Simulation summary

Task: estimate the DFT-HSE06 result for aluminum vanadate (AlVO4) (space group Cmcm, No. 63).
Answer: electronic permittivity 3.69, refractive index 1.92, birefringence 0.060, reflectance below the gap 0.099 and electronic polarisability 7.29 Å³ per formula unit

Task: estimate the DFT-r2SCAN result for thorium(IV) phosphide (Th3P4) (space group I-43d, No. 220).
Answer: electronic permittivity 18.7, ionic permittivity 15.7, refractive index 4.33, birefringence 0.000, reflectance below the gap 0.390 and electronic polarisability 33.3 Å³ per formula unit